Computed values

r²SCAN molecular dynamics run on chlorine-modified monolayer MoS2 with 8.6 Cl per nm², recoil ejection of MoCl5 from the surface, kick along the outward normal to the group MoCl5 as a whole, which has 1 Mo-S bond to the surface and whose Mo lies 1.66 Å below the highest atom, 1.40 nm² cell at 0 K (remark: not checked against measurements; the threshold for a recoil of one of its atoms alone could be quite different) finished: threshold recoil energy = 1.20 eV, ratio of the threshold recoil energy to the frozen-atom removal energy = 0.67
r²SCAN molecular dynamics run on fluorinated bixbyite In2O3(111), with 3.4 bridging F per nm², recoil ejection of O from the surface, kick 50° from the outward normal at a random open azimuth to the O atom, which has 3 O-In bonds to the surface and lies 0.63 Å below the highest atom, 1.78 nm² cell at 0 K (remark: not checked against measurements; it probably has to squeeze past another atom) finished: threshold recoil energy = 7.27 eV, ratio of the threshold recoil energy to the frozen-atom removal energy = 1.16
r²SCAN molecular dynamics run on initially clean Cu(111) surface with N at a coverage of 1.5 × 10¹⁴ cm⁻², recoil ejection of N from the surface, kick along the outward normal to the N atom, which has 3 N-Cu bonds to the surface and is outermost, 0.66 nm² cell at 0 K (remark: this method missed its lab check on differences between elements' cohesive energies) finished: threshold recoil energy = 3.69 eV, ratio of the threshold recoil energy to the frozen-atom removal energy = 1.04
r²SCAN molecular dynamics run on (2×1)-reconstructed Si(100) surface with one H per dimer atom, of which 0.8 per nm² are then replaced with I, recoil ejection of I from the surface, kick along the outward normal to the I atom, which has 1 I-Si bond to the surface and is outermost, 1.18 nm² cell at 0 K (remark: this method missed its lab check on differences between elements' cohesive energies) finished: threshold recoil energy = 4.14 eV, ratio of the threshold recoil energy to the frozen-atom removal energy = 1.35
r²SCAN molecular dynamics run on initially bare Al(110), then modified (added Cl: 6.7 per nm²), recoil ejection of Al from the surface, kick along the outward normal to the Al atom, which has 7 Al-Al and 2 Al-Cl bonds to the surface and lies 2.08 Å below the highest atom, 0.90 nm² cell at 0 K (remark: this method missed its lab check on differences between elements' cohesive energies; it passes close to another atom) finished: threshold recoil energy (at which the Al leaves as AlCl2) = 8.01 eV
r²SCAN molecular dynamics run on Ir(111), with a quarter layer of O in fcc hollows (2×2), recoil ejection of O from the surface, kick along the outward normal to the O atom, which has 3 O-Ir bonds to the surface and is outermost, 1.02 nm² cell at 0 K (remark: this method missed its lab check on differences between elements' cohesive energies) finished: threshold recoil energy = 4.83 eV, ratio of the threshold recoil energy to the frozen-atom removal energy = 1.01
r²SCAN molecular dynamics run on Ru(0001), with a quarter layer of O in hcp hollows (2×2), recoil ejection of O from the surface, kick 50° from the outward normal at a random open azimuth to the O atom, which has 3 O-Ru bonds to the surface and is outermost, 1.01 nm² cell at 0 K (remark: this method missed its lab check on differences between elements' cohesive energies; may be off, as the trajectory didn't conserve energy well; a weaker kick sends it skimming sideways, and might free it in the end) finished: threshold recoil energy = 12.9 eV, ratio of the threshold recoil energy to the frozen-atom removal energy = 2.16